| Formula | Symmetry | Case | Theory | Calculated band gap [eV] |
|---|---|---|---|---|
| Ba2SbNbTe6 | P-3m1, #164 | under 1 GPa | revPBE | 0.0 |
| CrPtS4 | P2/m, #10 | under biaxial strain of +2% in the (100) plane | HSE06 | 0.0 |
| ScAlN2 | R-3m, #166 | +1% axial strain in the [11-20] direction | LDA | 0.6 |
| In3GaP2As2 | Cm, #8 | +0.5% axial strain in the [010] direction | PBEsol | 0.2 |
| MgCdSe2 | Pmn21, #31 | - | PBEsol | 1.3 |
| Mg2CdZnO4 | I4/mmm | - | PBE0@PBE | 2.7 |
| Ti2NbN3 | Pmmm, #47 | - | TPSS | 0.0 |
| BaPbZr2O6 | Pmm2 | - | HSE06@PBE | 4.8 |